formula  space group  system  method  result
S3Sn2Te  P3m1, trigonal  neutral missing S atom (site 2 of 3), 24-atom simulation cell, with respect to the elemental phases  PBE+D3(BJ)  defect formation energy 1.78 eV
ClCr2I5  -  2D sheet  revPBE  max. atomic spin moment ms 3.377 μB